With MS2, we obtain for Ni1 Si4 Ti3 [Pm, No. 6] an electronic density of states near the Fermi level (within about 0.4 eV) of 0.544 states/eV per atom.
Calculations on substitutional B on the Si site (next to 1 C) in C1 Si7 [P-43m, No. 215] (1 in every 28 substituted) with PBEsol (remark: doubtful) yield an electronic density of states near the Fermi level (within about 0.4 eV) of 0.170 states/eV per atom.
With PBE+D3(BJ), we obtain for neutral antisite Ta on the W sublattice (site 1 of 3) in Se8 Ta1 W3 [Pmm2, No. 25] (24-atom supercell) (remark: doubtful) an electronic density of states near the Fermi level (within about 0.4 eV) of 0.307 states/eV per atom.
Calculations on Al1 B1 In2 P4 [Cm, No. 8] with r²SCAN yield a K$_0$ of 83 GPa.
With r²SCAN, we obtain for a neutral N-site vacancy in WN (tungsten mononitride) [P6$_3$mc, No. 186] (36-atom supercell) an electronic density of states near the Fermi level (within about 0.4 eV) of 0.624 states/eV per atom.
With PBE, we obtain for a (11-20)-oriented surface of Mn1 N2 V1 [R-3m, No. 166] (5.8-Å-thick slab) (remark: doubtful) a maximum local spin moment of 2.888 Bohr magnetons.
With revTPSS, we obtain for a (010)-oriented surface of ordered PbS$_{0.8}$Se$_{0.2}$ [Immm, No. 71] (11.9-Å-thick slab) (remark: doubtful: it includes the strain energy of another functional's geometry) a surface energy per unit area of 0.2 J/m2.
Calculations on a neutral In-site vacancy in ordered In$_{0.25}$Ga$_{0.25}$Al$_{0.5}$Sb [P3m1, No. 156] (32-atom supercell) with LAK yield a calculated largest gap near E$_F$ of 0.253 eV and a calculated HOMO-LUMO gap of 0.000 eV.
With r²SCAN, we obtain for a (001)-oriented surface of pseudobrookite magnesium dititanate (10.0-Å-thick slab) an average nearest-neighbour interatomic distance of 1.845 angstrom, a distance between the top and bottom atomic planes of the slab of 8.934 angstrom and a shortest interatomic contact of 1.682 angstrom.
With LDA, we obtain for Al8 Mo1 Ti3 [Amm2, No. 38] an electronic density of states near the Fermi level (within about 0.4 eV) of 0.562 states/eV per atom.
Calculations on a (11-20)-oriented surface of ordered InP$_{0.2}$As$_{0.2}$Sb$_{0.6}$ [R3m, No. 160] (4.5-Å-thick slab) with PBEsol+D3(BJ) yield an EA of 3.5 eV.
With LDA, we obtain for a (110)-oriented surface of alpha-cesium chloride (11.5-Å-thick slab) (remark: doubtful: it includes the strain energy of another functional's geometry) a surface energy per unit area of 0.3 J/m2.